First-principles data

TiNb2Mo9 in Immm, #71
functional: DFT (PBEsol)
D(E) averaged from about 0.4 eV below to about 0.4 eV above E_F: 0.553 states/eV per atom
shear modulus (VRH average): 108.1 GPa
VRH-averaged elastic modulus E: 283.5 GPa
Poisson's ratio ν_H in the Hill approximation: 0.311
aggregate compressional wave velocity V_P: 6.366 km s⁻¹
polycrystalline shear wave velocity: 3.335 km s⁻¹

WGa12 in Im-3
functional: DFT (PBEsol)
D(E) averaged from about 0.4 eV below to about 0.4 eV above E_F: 0.318 states/eV per atom

Sc8HfP6 in R-3, #148, at 1.5 GPa
functional: DFT-LDA
D(E) averaged from about 0.4 eV below to about 0.4 eV above E_F: 0.518 states/eV per atom

SnMoSeTe3 in P-6m2, #187
functional: rev-vdW-DF2
D(E) averaged from about 0.4 eV below to about 0.4 eV above E_F: 0.365 states/eV per atom

Ta3WB4 in Pm, #6
functional: r2SCAN meta-GGA
D(E) averaged from about 0.4 eV below to about 0.4 eV above E_F: 0.260 states/eV per atom
ΔE relative to the Cm configuration: -0.789 meV per atom

TaNbS4 in Pm
functional: MS-PBEl
D(E) averaged from about 0.4 eV below to about 0.4 eV above E_F: 0.619 states/eV per atom

Ru10CuPd in P-6m2
functional: r2SCAN meta-GGA
D(E) averaged from about 0.4 eV below to about 0.4 eV above E_F: 0.851 states/eV per atom

ordered Mn8Sn0.5Ge0.5 in C2/m, #12, uniaxial ε_[010] = +3.6%, ε_⊥ = 0
functional: HSE06 hybrid DFT
remark: doubtful: the average over energy may be far from the value at the Fermi level itself, and can even change the other way
D(E) averaged from about 0.4 eV below to about 0.4 eV above E_F: 0.525 states/eV per atom

Mg3Y3RhCuZn in P-6, #174
functional: r2SCAN meta-GGA
D(E) averaged from about 0.4 eV below to about 0.4 eV above E_F: 0.720 states/eV per atom

hexagonal Laves phase Mn2Co3Ge in P63/mmc, #194, biaxially strained by -1.5% in the (11-20) plane
functional: HSE06 hybrid DFT
D(E) averaged from about 0.4 eV below to about 0.4 eV above E_F: 0.304 states/eV per atom
spin polarization ratio near the Fermi energy: -14.25 %
maximum site-projected spin moment: 4.160 Bohr magnetons
total energy per atom referenced to zero strain: 5.042 meV per atom
mean biaxial stress (tension positive): -4.257 GPa

MoTaS4 in Pmmn
functional: DFT-LDA
D(E) averaged from about 0.4 eV below to about 0.4 eV above E_F: 0.498 states/eV per atom

Ba3Sc2HfO9 in P-3m1, +1% biaxial strain in the (0001) plane, other dimensions held
functional: MVS
D(E) averaged from about 0.4 eV below to about 0.4 eV above E_F: 0.805 states/eV per atom

Ni2Cu7Sn3 in P3m1, #156, at 20 GPa
functional: DFT-LDA
D(E) averaged from about 0.4 eV below to about 0.4 eV above E_F: 0.287 states/eV per atom

CoPt2Ni9 in P4/mmm, #123, uniaxially strained by +1.6% along [100]
functional: r2SCAN meta-GGA
D(E) averaged from about 0.4 eV below to about 0.4 eV above E_F: 1.103 states/eV per atom
spin polarization ratio near the Fermi energy: -71.82 %
maximum site-projected spin moment: 2.052 Bohr magnetons
total energy per atom referenced to zero strain: 1.575 meV per atom
longitudinal stress in uniaxial tension (+) or compression (−): 2.838 GPa

Zr4Ti4CdAg3 in I4mm, #107
functional: r2SCAN meta-GGA
D(E) averaged from about 0.4 eV below to about 0.4 eV above E_F: 0.828 states/eV per atom

NbCo6Ti5 in Cmmm, #65, at 8 GPa
functional: mBEEF
remark: doubtful: the average over energy may be far from the value at the Fermi level itself, and can even change the other way
D(E) averaged from about 0.4 eV below to about 0.4 eV above E_F: 0.655 states/eV per atom